HLE17 gives CaSnN2 (Pmmn, No. 59) a harmonic mean of the directional hole effective masses of 0.874 m0.
DFT (r2SCAN) predicts that Bi2S3O10 (C2/c) (remark: doubtful) has a harmonic mean of the directional hole effective masses of 3.937 m0.
WC predicts that TlNbF8 (Amm2, No. 38) (remark: doubtful) has a harmonic mean of the directional hole effective masses of 0.903 m0.
DFT-PBEsol predicts that ordered AlP0.4As0.2Sb0.4 (Cm, No. 8) (remark: doubtful: it relaxed to a cell whose proportions differ from the given one's by over 8%) has a harmonic mean of the directional hole effective masses of 0.295 m0 and a relative energy vs. Imm2 ordering of -10.03 meV/atom.
HLE17 predicts that calomel (mercury monochloride) has a harmonic mean of the directional hole effective masses of 1.552 m0.
DFT-PBEsol predicts that ordered In0.2Ga0.2Al0.6Sb (Cm, No. 8) has a harmonic mean of the directional hole effective masses of 0.114 m0.
DFT-PBEsol gives La2NiZnO6 (C2/m, No. 12) (remark: doubtful) a harmonic mean of the directional hole effective masses of 3.195 m0.
rVV10 gives C2H4O2SSe (Pc, No. 7) (under 3 GPa pressure) a harmonic mean of the directional hole effective masses of 1.273 m0.
DFT (r2SCAN) predicts that Pb2Ge3Se5 (R-3m, No. 166) (remark: doubtful: the gap is so narrow that the bands may be inverted) has a harmonic mean of the directional hole effective masses of 0.070 m0.
rSCAN predicts that CaO (Pm-3m) (at 2 GPa) has a harmonic mean of the directional hole effective masses of 0.739 m0.
DFT (r2SCAN) gives Ag2GaBSe4 (Aem2, No. 39) (remark: doubtful) a harmonic mean of the directional hole effective masses of 0.262 m0.
DFT-PBEsol gives ordered AgCd0.5Zn1.5GaS4 (P1, No. 1) (under 6 GPa pressure) a harmonic mean of the directional hole effective masses of 0.454 m0.
DFT-PBEsol predicts that alpha-silver gallate (uniaxial strain ∥ [0001]: -0.8%) (remark: doubtful) has a harmonic mean of the directional hole effective masses of 0.647 m0.
DFT (LDA) predicts that CdSn2O2I2 (C2/m) has a harmonic mean of the directional hole effective masses of 0.720 m0.
vdW-DF2 gives C20H14N2 (P-1, No. 2) (under 1 GPa pressure) a harmonic mean of the directional hole effective masses of 2.929 m0.
rev-vdW-DF2 predicts that SeO2Cl2 (Fdd2) (at 8 GPa) (remark: doubtful) has a harmonic mean of the directional hole effective masses of 2.075 m0.
DFT (r2SCAN) gives C3H12AlN (R3m, No. 160) (remark: doubtful) a harmonic mean of the directional hole effective masses of 3.638 m0.
r2SCAN+D3(BJ) gives Nb2Se9 (C2/c, No. 15) a harmonic mean of the directional hole effective masses of 2.078 m0.
DFT (r2SCAN) predicts that TiSnPt2S8 (C2/m) has a harmonic mean of the directional hole effective masses of 0.824 m0.
r2SCAN+D3(BJ) gives Sb2Si3S9 (P63/m) (-1% biaxial strain in the (0001) plane) a harmonic mean of the directional hole effective masses of 2.991 m0, a strain energy Es of 0.999 meV/atom and an average of the two in-plane principal stresses (tension taken as positive) of -0.587 GPa.
DFT-PBEsol predicts that InAlBP3 (Imm2, No. 44) has a harmonic mean of the directional hole effective masses of 0.234 m0.
DFT (LDA) predicts that C2H18CdN2O12S2 (P-1, No. 2) (under 1 GPa pressure) has a harmonic mean of the directional hole effective masses of 3.748 m0.
DFT (r2SCAN) gives In6AlSb7 (R3, No. 146) a harmonic mean of the directional hole effective masses of 0.053 m0.
DFT (r2SCAN) predicts that wurtz-stannite AgCd2GaS4 (under biaxial strain of -4.5% in the (001) plane, other dimensions fixed) has a harmonic mean of the directional hole effective masses of 0.509 m0, a strain energy Es of 47.07 meV/atom and an average of the two in-plane principal stresses (tension taken as positive) of -7.496 GPa.